Formula	Symmetry	System	Method	Remark	Electron work function [eV]
Ir₅Ta	Cmmm	(010) surface plane, 17.4 Å thin film	vdW-DF-cx	-	5.17
ScLa₂	R32	(10-10) surface plane, 7.1 Å thin film	BEEF-vdW	-	2.97
Mn₂La₂CGe₂	C2/m	(010) surface plane, 6.1 Å thin film	HISS	doubtful	3.63
ZnCu₂Zr	Fm-3m	(110) surface plane, 10.8 Å thin film	hybrid DFT (HSE06)	-	3.97
MoNbSi	Pnma	(001) surface plane, 12.0 Å thin film	vdW-DF-cx	-	4.26
Sn₂Lu	Cmcm	(001) surface plane, 10.6 Å thin film	r2SCAN+SOC	-	4.00
Sn₆Ru₄Sc	I-42m	(001) surface plane, 14.6 Å thin film	r2SCAN+D3(BJ)	-	4.74
Pt2AgZn2	-	(100) film, about 7 Å thick (on the ordered crystal's own axes), with Pd for the outermost Pt	hybrid DFT (HSE06)	-	4.32
Zr₂S₃	R-3	(11-20) surface plane, 12.3 Å thin film	DFT (r2SCAN)	-	4.46
Cu₄Pt₅Mo	P4/mmm	(101) surface plane, 5.4 Å thin film	DFT (PBEsol)	-	5.13
YLaMg	I4mm	(100) surface plane, 7.5 Å thin film	DFT (r2SCAN)	-	2.90
Pd₂Te₃	P-3m1	(10-10) surface plane, 3.5 Å thin film	DFT (r2SCAN)	-	4.72
NiPtTa₄	P4/mcc	(101) surface plane, 7.8 Å thin film	DFT (PBEsol)	-	4.45
Ti3GeC	Cmcm	(110) surface, 6.0 Å film	vdW-DF2	-	3.87
Zn₄PdPt	C2/m	(100) surface plane, 8.1 Å thin film	HISS	-	3.81
Sc₂Se	-	(100)-oriented slab, around 7 angstroms thick, outermost scandium swapped out for indium	HSEsol	doubtful	4.48
Pt₃Co₇	C2/m	(110) surface plane, 14.0 Å thin film	DFT (PBEsol)	-	4.69
Fe₄NbHf₅	P4/mmm	(110) surface plane, 8.8 Å thin film	DFT (r2SCAN)	-	4.28
Zn₃CuPt	C2/c	(001) surface plane, 6.5 Å thin film	DFT (PBEsol)	-	4.74
PtMg₄Si₂	R-3m	(11-20) surface plane, 4.4 Å thin film	optB88-vdW	-	3.40
AlB2	P6/mmm	(11-20) surface, 7.5 Å film	vdW-DF3-opt2	-	4.97
RuTaZr	-	(110)-oriented slab, around 11 angstroms thick, outermost ruthenium swapped out for rhodium	DFT (PBEsol)	-	4.08
Ag₃Pt	I4/mmm	(100) surface plane, 4.0 Å thin film	r2SCAN+SOC	-	4.60
AlPtCa	Pbcm	(010) surface plane, 7.5 Å thin film	BEEF-vdW	-	3.53